First-principles data

HSE06 on r²SCAN geometries run on low-density a-InGaZnO4 (ρ = 5.24 g/cm³), O atom (bonded to 1 In, 1 Ga and 2 Zn; 2.99 Å from the defect) at an O vacancy (charge +2; the missing O was bonded to 1 In, 1 Ga and 2 Zn; nearest metals In at 2.3 Å, Zn at 2.4 Å, Zn at 2.5 Å, Ga at 2.8 Å and Zn at 3.4 Å) (remark: such values missed their lab check; a learned potential made the glass) finished: ¹⁷O NMR quadrupolar coupling parameter C_Q = 4.21 MHz
ωB97X-D3(BJ) run on gaseous BCl3(PMe3)⁺, doublet, in loosely held pieces, cation of: trichloro(trimethylphosphine)boron finished: ZPE = 3.311 eV
rev-vdW-DF2//r²SCAN+rVV10 run on clean molybdenum (110) surface, reaction C5H13O2Si* + H2O → C5H14O2Si + OH* at a full inhibitor layer of trimethoxy(propyl)silane (bound by Si(nPr)(OMe)3 → SiC5H13O2* + CH2O* + ½ H2; 2.0 per nm²), in-plane cell area 1.54 nm² (remark: r2SCAN+rVV10 missed its lab check on layers' densities and losses; the saddle may be that of another motion) finished: ΔE‡ (from the adsorbed state) = 0.58 eV, E_TS relative to the separated reactants = 0.13 eV, largest barrier from any local minimum along the path = 1.69 eV
r²SCAN+rVV10 run on SiCl4 adsorbed on silicon (100)-(2×1) with one NH2 and one H on every dimer, the NH2 groups lined up on the same side of the row, adsorbed as the whole molecule, 0.85 per square nanometre finished: Bader charge on the adsorbate (net, positive for electron loss) = -0.07 e, vacuum level shift ΔE_vac due to adsorption = 1.04 eV
r²SCAN with a full core hole run on amorphous In-Zn oxide (In:Zn = 1:3), O atom (of a hydroxyl; neighbours Zn at 1.98 Å (which has 4 O), In at 2.28 Å (5 O); H at 0.987 Å; 0.99 Å from the defect) at interstitial H (charge +1; as a hydroxyl; nearest metals Zn at 2.3 Å, In at 2.7 Å, Zn at 2.7 Å, Zn at 2.8 Å and In at 2.8 Å), 1 eV broadening, energy scale calibrated to ZnO's measured peak (remark: such values missed their lab check; a learned potential made the glass) finished: O K-edge onset energy (σ = 0.25 Mb) = 532.90 eV, centroid energy of the O K-edge absorption spectrum between 528 and 548 eV = 539.16 eV, O K-edge XAS peak position (1st of 2 peaks) = 534.4 eV, photon energy of O K-edge absorption peak 2 of 2 = 537.9 eV
transition-state theory on optB88-vdW//r²SCAN+rVV10 run on clean copper (111) surface, MoO2Cl2 adsorbed on a full inhibitor layer of acetic acid (bound by AcOH → C2H3O2* + ½ H2; 6.7 per nm²), less one molecule per cell,, in-plane cell area 1.48 nm² (remark: not checked against measurements; it binds more strongly between the inhibitors; rates may be too high at low temperature; with estimated vibrations) finished: Arrhenius activation energy of molecular desorption at 400 °C = 0.55 eV, log10[k_des,mol (s⁻¹)] at 250 °C = 11.1, log10[k_des,mol (s⁻¹)] at 400 °C = 12.3, log10[k_des,mol (s⁻¹)] at 550 °C = 13.0
r²SCAN+rVV10 run on hydroxylated monoclinic HfO2(001) surface bearing 7.6 bridging OH/nm², after 1.9 OH/nm² were substituted by Br, 1.05 nm² slab cell finished: change in vacuum level on surface modification, aligned to the potential in the slab interior = 0.51 eV
ωB97M-V//ωB97X-D3(BJ) run on dissociative electron ionisation of isolated Ni(N2) (products: Ni, N2⁺, 2 e⁻) (remark: not checked against measurements) finished: reaction threshold energy from thermochemistry at 0 K = 16.18 eV
r²SCAN run on amorphous In-Ga oxide (In:Ga = 2:1), In atom (bonded to 6 O; 2.64 Å from the defect) at interstitial H (charge -1; as a hydroxyl; nearest metals Ga at 2.4 Å, In at 2.5 Å, Ga at 2.6 Å, In at 2.6 Å and In at 2.7 Å) (remark: such values missed their lab check, which had only other elements; a learned potential made the glass; metals trap two of the electrons, and in HSE06 such forms are almost never as stable as charge +1) finished: ¹¹⁵In NQCC (C_Q) = -435 MHz, EFG tensor asymmetry = 0.10
PBEsol ΔSCF on r²SCAN+rVV10 geometries run on bare Ru(0001), surface Ru atom (bonded to 9 Ru, and to Cl of the adsorbate; level with the adsorbate-free surface's top heavy atom; one of 3 alike) beside intact adsorbed SiCl4, coverage 0.99 per nm² (remark: its lab check passed, but had no case like this; at best metastable, as a reacted form is lower) finished: BE(Ru 3d5/2) relative to the Fermi edge with single-line experimental calibration = 279.71 eV, Ru 3d5/2 BE shift from the substrate signal = -0.28 eV
scalar-relativistic LDA run on neutral Os atom interacting with a second neutral Os atom in vacuum, lowest-lying state found, classical elastic scattering, repulsive part of the interaction, vs. relative kinetic energy (remark: not checked against measurements) finished: transport cross-section σ_tr at E = 100 eV = 5.06 Å², transport cross-section σ_tr at E = 300 eV = 3.55 Å², transport cross-section σ_tr at E = 1000 eV = 2.18 Å², transport cross-section σ_tr at E = 3000 eV = 1.29 Å²
RPBE//rev-vdW-DF2 run on atomic P adsorbate on the NbSi2(10-12) surface with Si termination (remark: the same calculation in rev-vdW-DF2 missed its lab check) finished: formation energy referenced to gas-phase PH3 and H2 = -1.12 eV